Simulation summary

4H-silicon carbide, hydrogen-magnesium pair (Hᵢ–Mg_Si), 4H polytype, charge 0, C1 but nearly Cs symmetry, atom: the defect's H, with 1 C and 1 Mg as neighbours by r²SCAN -> bond angle θ(C-H-Mg) 132 deg
amorphous multicomponent oxide with In, Ga and Zn cations in a mole ratio of 5:1:6, Ga atom (bonded to 4 O; 3.36 Å from the defect) at interstitial H (charge +1; as a hydroxyl; nearest metals Zn at 2.6 Å, Ga at 2.7 Å, Zn at 2.8 Å, Zn at 2.8 Å and In at 2.9 Å) by LAK on r2SCAN geometries (remark: such values missed their lab check; a learned potential made the glass) -> gallium-71 quadrupolar coupling C_Q -17.4 MHz
monoclinic hafnia [P2₁/c, No. 14], aluminum substitutional on hafnium (Al_Hf), charge state +1 by HSE (remark: rough, as a distortion around the defect is nearly unstable) -> on-site force constant of Al along the softest direction 11.4 eV/Å², on-site force constant of Al along the intermediate principal axis 21.0 eV/Å², on-site IFC of Al (stiffest axis) 24.3 eV/Å²
a Ge dangling bond (backed by three O) near the interface of GeO2 on Ge(001), 3.7 Å into the amorphous GeO2 from interface 2, total charge 0, reaction: Ge-H + H′2 → Ge-H′ + HH′ by r2SCAN + transition-state theory with a kT/h prefactor (remark: one path at one site in one model; not checked against measurements) -> lg(kf/s⁻¹), ZPE-corrected, at 125 °C -27.4, lg(kf/s⁻¹), ZPE-corrected, at 400 °C -10.7
θ-aluminum oxide [C2/m, No. 12], aluminum vacancy (V_Al), charge 0, spin 3/2, on the Al site with 4 O at a mean 1.77 Å, about C2 symmetry, nucleus: O with 3 Al at 1.80 to 1.93 Å, 3.06 Å from the atom with the most spin, mean of 2 alike by HSE (remark: the ground state is unsure) -> p-projected spin magnetization within the atom's PAW sphere 0.414 electrons
β-Sn symmetric tilt GB (rotation axis [010], GB plane (101)) by r²SCAN (remark: r2SCAN puts another bulk phase lower) -> r_max of interstitial sites (site centre to nearest nucleus) 2.57 angstrom
bare anatase TiO2(101), etch step PF3(g) → F (on 1 Ti) + PF2 (on 1 O and 1 Ti) (PF3 breaking its P-F bond), 1.16 nm² cell by r2SCAN+rVV10 -> ΔZPE‡ (relative to the adsorbed state) -0.01 eV, ZPE(TS) − ZPE(separated reactants) 0.00 eV, zero-point energy correction to the adsorption energy prior to reaction 0.01 eV, ΔZPE_rxn (separated reactants → product) 0.02 eV
Rh(O₂CH)⁺ + O₂CH⁻ channel in the electron-impact ion-pair dissociation of gas-phase Rh(O₂CH)₂ by CCSD(T)//ωB97X-D3(BJ) (remark: not checked against measurements) -> thermochemical reaction threshold ΔE(0 K) 8.95 eV
interstitial H near the interface of SiO2 on Si(001) under 1.5% biaxial compression, Δz = 8.3 Å into Si from interface 1, 2 Si bonded in the +1 state, 1 Si in the -1 state by HSE (remark: one site in one model; a metastable level; this method missed its lab check) -> +1/0 CTL with respect to the VBM of Si 0.79 eV, (+1/0) charge transition level below the CBM of Si 0.16 eV, (+1/0) charge transition level above the VBM of amorphous SiO₂ 4.31 eV, trap level (+1/0) below EC of a-SiO₂ 3.16 eV, 0/-1 CTL with respect to the VBM of Si 0.54 eV, (0/-1) charge transition level below the CBM of Si 0.41 eV
fluorinated rutile SnO₂(110) surface with 4.7 terminal and 4.7 bridging F atoms per nm², in which 3.1 O atoms per nm² are then each replaced by 2 F, reaction O(surface) + F2(g) → 2 F(surface) + 1/2 O2(g), 1.29 nm^2 surface supercell by RPBE//r2SCAN+rVV10 (remark: not checked against measurements; a rebuilt layer, which a real surface needn't reach; sensitive to the slab's thickness) -> mean ΔE_rxn from zero up to this coverage -3.32 eV
copper (Cu) [Fm3̄m, No. 225], substitutional-interstitial Zr-N pair (Zr on the Cu site), supercell of 108 sites, pair distance 4.11 Å, 1 shared host neighbour, N with 6 neighbouring Cu by r²SCAN (remark: not checked against measurements; may not be converged with the k-mesh) -> E_bind (> 0 attractive, < 0 repulsive) 0.012 eV
amorphous In₂O₃ (a-In₂O₃), In atom (bonded to 4 O; to 5 O without the defect; 2.48 Å from the defect) at an O vacancy (charge 0; the missing O was bonded to 3 In; nearest metals In at 1.8 Å, In at 1.8 Å, In at 2.5 Å, In at 3.4 Å and In at 3.7 Å) by HSE06 on r2SCAN geometries (remark: such values missed their lab check, which had only other elements; a learned potential made the glass) -> ¹¹⁵In NMR quadrupolar coupling parameter C_Q 364 MHz
CH₃O* → CH₃* + O* on the Al-terminated θ-CuAl₂(001) surface by rev-vdW-DF2 -> length of the breaking C-O bond in the transition state 2.13 angstrom, magnitude of the imaginary vibrational wavenumber at the saddle point, slab kept rigid 403 1/cm, q_Bader(ads) at the TS -1.43 e, zero-point energy contribution to the forward activation barrier -0.14 eV
ScNi [Pm3̄m, No. 221], geometry optimized at the r²SCAN level by GGA-PBEsol -> areal ballistic conductance for transport normal to the (001) plane 0.928 ×10¹⁵ S/m², areal ballistic conductance for transport normal to the (110) plane 1.04 ×10¹⁵ S/m², areal ballistic conductance for transport normal to the (111) plane 1.09 ×10¹⁵ S/m²
amorphous In-Ga-O with In:Ga = 1:5, O atom (bonded to 1 In and 2 Ga; 2.72 Å from the defect) at an O vacancy (charge 0; the missing O was bonded to 1 In and 3 Ga; nearest metals Ga at 1.3 Å, In at 2.2 Å, Ga at 2.4 Å, Ga at 3.0 Å and In at 3.5 Å) by r²SCAN (remark: such values missed their lab check; a learned potential made the glass) -> ¹⁷O C_Q 3.84 MHz, ηQ 0.46
BCl3 adsorbed on amorphous Si3N4 with 4.3 NH2 and 4.3 NH per nm², coverage 0.86 per nm², intact by r2SCAN+rVV10 (remark: one small patch, and a learned potential made the glass; the surface is metastable, as it has a lower form) -> substrate deformation energy E_def,sub 0.73 eV, adsorbate distortion energy 1.61 eV, interaction energy of the strained adsorbate and surface in the distortion/interaction analysis -4.12 eV, non-local van der Waals contribution to the adsorption energy -0.36 eV, adsorption-induced change in zero-point energy 0.03 eV, highest harmonic vibrational frequency of the adsorbate 951 1/cm